Hg1 S2 Se1 Zn2 in #156, point defect Al<sub>Hg</sub> (next to 1 S and 3 Se), 16.7% Al-doped; PBE (remark: doubtful: the moment doesn't fit the electron count, so bands are partly filled on this k-mesh); total spin moment m<sub>s</sub> of the cell 0.517 μB; largest local spin magnetic moment μ<sub>spin</sub> 0.025 μB
ScInO3 in R3c; LAK; conduction-band effective mass 0.40 mₑ
indium gallium aluminum oxide (In<sub>2</sub>GaAlO<sub>6</sub>) in #187, point defect Cd<sub>Ga</sub>, substitution level 1/4; r²SCAN; total spin moment m<sub>s</sub> of the cell 1 μB; largest local spin magnetic moment μ<sub>spin</sub> 0.193 μB
hexagonal GeSb<sub>2</sub>Te<sub>4</sub> in #166, sheet, thickness 1 layer; LDA (VWN); theoretical smallest valence-to-conduction band gap at the same k-point 0.908 eV
MoFeP in Pnma, (100) surface, 5.9 Å film; PBEsol (remark: doubtful); work function φ 4.86 eV
gallium carbide (Ga<sub>4</sub>C<sub>3</sub>) in #166, (11-20)-oriented surface, 6.7 Å thick; PBEsol; E<sub>surf</sub> 1.40 J m-2
Pb, (0001) film, ~15 Å thick, outermost Pb replaced by Sn; r²SCAN; work function φ 4.03 eV
FeCoNi in P3m1, (11-20) surface, 6.1 Å film; EAM (force field); E<sub>surf</sub> 2.03 J m-2